Computed values

At the r2SCAN+SOC level, SrCuIn (space group C2/m) shows a formation energy of -0.3 eV/atom.
According to MS2, LaYSeTe (space group R3m) has a volume of 28 Å³/atom.
At the r2SCAN level, Cu₃AsO₂Se₂ (space group C2) shows a density of states within about 0.2 eV of the Fermi level of 0.599 states/eV per atom.
At the PBEsol level, Sr₂ZrTiN₄ (space group P4mm) (in the Ba₂ZrTiN₄ lattice) (remark: doubtful: two programs disagree under PBEsol) shows a mean electronic relative permittivity of 7.773 and a long-wavelength refractive index (mean over directions) of 2.788.